Calculated properties

Within r2SCAN meta-GGA, CaCuVO₄(OH) (P2₁2₁2₁) (temperature: 300) is found to have a share of the heat-carrying phonons' scattering that is by four-phonon collisions at 300 K by the Boltzmann equation in r2SCAN of 12.4 % and a free path beyond which half of the heat is carried at 300 K by the Boltzmann equation in r2SCAN of 14.2 nm. Within r2SCAN meta-GGA, Na₅VS₄ (Pbca) (temperature: 300) is found to have a share of the heat-carrying phonons' scattering that is by four-phonon collisions at 300 K by the Boltzmann equation in r2SCAN of 7.1 % and a free path beyond which half of the heat is carried at 300 K by the Boltzmann equation in r2SCAN of 31.2 nm. Within r2SCAN meta-GGA, BaSr₃Cu₂O₆ (Pmm2) (temperature: 300) is found to have a share of the heat-carrying phonons' scattering that is by four-phonon collisions at 300 K by the Boltzmann equation in r2SCAN of 5.2 % and a free path beyond which half of the heat is carried at 300 K by the Boltzmann equation in r2SCAN of 29.6 nm. Within r2SCAN meta-GGA, Mg₂VO₃ (I4/mmm) (temperature: 300) is found to have a share of the heat-carrying phonons' scattering that is by four-phonon collisions at 300 K by the Boltzmann equation in r2SCAN of 8.4 %, a free path beyond which half of the heat is carried at 300 K by the Boltzmann equation in r2SCAN of 32.4 nm and a rise in the lattice thermal conductivity in r2SCAN at 300 K with one isotope of each element of 4.0 %. Within r2SCAN meta-GGA, manganese(II) fluoride (Pa3̄) (temperature: 300) is found to have a share of the heat-carrying phonons' scattering that is by four-phonon collisions at 300 K by the Boltzmann equation in r2SCAN of 11.5 % and a free path beyond which half of the heat is carried at 300 K by the Boltzmann equation in r2SCAN of 4.9 nm. Within r2SCAN meta-GGA, Ta₂VWSe₆ (P6₃22) (temperature: 300) is found to have a share of the heat-carrying phonons' scattering that is by four-phonon collisions at 300 K by the Boltzmann equation in r2SCAN of 2.4 % and a free path beyond which half of the heat is carried at 300 K by the Boltzmann equation in r2SCAN of 76.3 nm. Within r²SCAN+rVV10, Rb₂Mn₃Te₄ (Ibam) (temperature: 300) is found to have a share of the heat-carrying phonons' scattering that is by four-phonon collisions at 300 K by the Boltzmann equation in r2SCAN of 15.0 % and a free path beyond which half of the heat is carried at 300 K by the Boltzmann equation in r2SCAN of 14.5 nm. GdZr₂Ni₂RuSb₃ (P3m1) (temperature: 300) was studied in r2SCAN meta-GGA, where its share of the heat-carrying phonons' scattering that is by four-phonon collisions at 300 K by the Boltzmann equation in r2SCAN equals 5.4 %, its free path beyond which half of the heat is carried at 300 K by the Boltzmann equation in r2SCAN equals 30.9 nm and its rise in the lattice thermal conductivity in r2SCAN at 300 K with one isotope of each element equals 2.4 %.